Computed values

wurtzite AlN [P63mc], Be on Al's site next to Hf on Al's site, charge -1, spin 1/2, about C1 symmetry, nucleus: Al with 4 N at 1.87 to 1.90 Å, 5.36 Å from the atom with the most spin by HSE06 (remark: the isotropic part lacks core polarization) => a_iso(²⁷Al) 18.2 MHz, ²⁷Al anisotropic hyperfine constant b (A∥ = a + 2b) 0.91 MHz